| crystal | theory | remark | result |
|---|---|---|---|
| melt-quenched amorphous B₄₈C₈H₅N₃₉ (3.013 g/cm3) | r2SCAN+rVV10 | a learned potential made the glass; the glass is under strong stress | Cahill-Pohl minimum thermal conductivity at 300 K 1.9 W/(m K); Cahill-Pohl minimum thermal conductivity at high temperature 5.0 W/(m K); longitudinal speed of sound 14.0 km/s; transverse speed of sound 8.50 km/s |
| amorphous Si79Ca15Al6 oxynitride with 23% N | r2SCAN with HSE06's shift | a learned potential made the glass | calculated Tauc gap 5.735 eV; refractive index at 633 nm 1.650 |
| melt-quenched amorphous ZnO-In₂O₃-Ga₂O₃ (molar ratio 65.8:23.5:10.7) | r2SCAN+rVV10 | a learned potential made the glass; this method failed its lab check; its conductivities tend to be low | Allen-Feldman thermal conductivity (600 K) 0.889 W/(m K) |
| a-Fe₅₈Co₂₈Zr₁₄ | DFT (r2SCAN) | a learned potential made the glass; some cells are partly ordered | harmonic heat capacity (100 K) 0.231 J/(g K); harmonic heat capacity (150 K) 0.306 J/(g K); harmonic heat capacity (200 K) 0.344 J/(g K); harmonic heat capacity (250 K) 0.364 J/(g K); harmonic heat capacity (300 K) 0.375 J/(g K); harmonic heat capacity (400 K) 0.388 J/(g K) |
| melt-quenched amorphous HfO₂-Y₂O₃-ZrO₂ (molar ratio 84.3:8.1:7.6) | r2SCAN+rVV10 | a learned potential made the glass; this method failed its lab check; its conductivities tend to be low | Allen-Feldman thermal conductivity (600 K) 0.964 W/(m K) |
| melt-quenched amorphous TiO₂-HfO₂ (molar ratio 63:37) | r2SCAN+rVV10 | a learned potential made the glass | electronic dielectric constant 5.09; static dielectric constant 25.0 |
| amorphous Zn68Sn25Al7 oxide | r2SCAN+rVV10 | a learned potential made the glass; this method failed its lab check; its conductivities tend to be low | Allen-Feldman thermal conductivity (100 K) 0.448 W/(m K); Allen-Feldman thermal conductivity (150 K) 0.588 W/(m K); Allen-Feldman thermal conductivity (200 K) 0.684 W/(m K); Allen-Feldman thermal conductivity (250 K) 0.749 W/(m K); Allen-Feldman thermal conductivity (400 K) 0.850 W/(m K); Allen-Feldman thermal conductivity (500 K) 0.879 W/(m K) |
| melt-quenched amorphous Y₂O₃–ZrO₂–Ta₂O₅ (32.4 mol% Y₂O₃, 52.9 mol% ZrO₂, 14.7 mol% Ta₂O₅) | r2SCAN+rVV10 | a learned potential made the glass | density 6.217 g/cm³; Young's modulus 136.699 GPa; mean coordination of the cations 6.680; mean bond length 2.199 Å; formation energy -3.657 eV/atom |